- aluminum (Fm-3m, #225), freestanding 0.69-nm-thick (111)-oriented thin film, thickness: 3 atomic layers, top-side adsorbate: ordered Cl at 7.3 atoms/nm², temperature: 300 K, transport direction: [1-21]: RPBE on rescaled r2SCAN geometries (remark: not checked against measurements; partly reconstructed from the ideal cut; the adsorbed atoms are so close that they probably repel and overlap) fraction of the adsorbate-free film's ballistic conductance along the same lattice direction 1.07
- amorphous Ga-Zn-O with Ga:Zn = 1:5, Zn atom (bonded to 3 O and 1 H; to 4 O without the defect; 1.92 Å from the defect) at an O vacancy holding two H (charge 0; as two H on metals; the missing O was bonded to 4 Zn; nearest metals Zn at 1.6 Å, Zn at 2.1 Å, Zn at 2.1 Å, Zn at 2.7 Å and Zn at 3.5 Å): r²SCAN (remark: such values missed their lab check; a learned potential made the glass; includes a lasting rearrangement of the glass) zinc-67 quadrupolar coupling C_Q 21.3 MHz, η_Q 0.65
- indium phosphide, Cd–Cd defect pair (CdIn–CdIn), charge -1, spin 1/2, about C2v symmetry, nucleus: In with 4 P at 2.55 to 2.56 Å, 10.54 Å from the atom with the most spin, mean of 2 alike: DD-PBE0 on HSE06 geometries (remark: probably depends on the cell's size) net spin within the atom's Voronoi cell 0.002 electrons
- clean m-HfO2(001), N atom (in C4H13N2Si; bonded to 2 C and Si) of reacted SiH(NMe2)3 (split into C4H13N2Si (on Hf and O) and C2H6N (on Hf)), adsorbed at an areal density of 0.95/nm²: PBEsol ΔSCF on r2SCAN+rVV10 geometries (remark: its lab check passed, but had no case like this; the surface is metastable, as it has a lower form; other products may be lower) N 1s BE (vs. E_vac of the adsorbate-free surface, one-point calibration to experiment) 404.20 eV